r2SCAN on HSE06 geometries run on hexagonal La2O3 in P-3m1, N on O's site next to N on O's site, charge +1, spin 1/2, on the O site with 6 La at a mean 2.73 Å and the O site with 4 La at a mean 2.39 Å, about Cs symmetry, nucleus: La with 6 O at 2.35 to 2.78 Å and 1 N at 2.65 Å, 2.65 Å from the atom with the most spin (remark: this charge is never the stable one; the isotropic part lacks core polarization) finished: isotropic ¹³⁹La hyperfine coupling a = 64.8 MHz, axial ¹³⁹La hyperfine coupling b (A∥ = a + 2b) = 13.4 MHz